Calculated properties

cesium lanthanum double tungstate (C2/c, no. 15) by DFT (r2SCAN) => valence-band separation E_v1 − E_v2 0.00 eV
Ba2Sr3Pd2 (C2/m, no. 12) by DFT (r2SCAN) => interband ε_2 at 3 eV 6.1, interband ε_2 at 5 eV 2.6
schuetteite (basic mercuric sulfate) (P3121, no. 152) by r2SCAN+rVV10 => m_e* in the ab plane 0.32 m₀, effective electron mass in the c direction 0.47 m₀
C6H6ClO2PSn (P-1) by r2SCAN+rVV10 => electron effective mass m* 2.70 m₀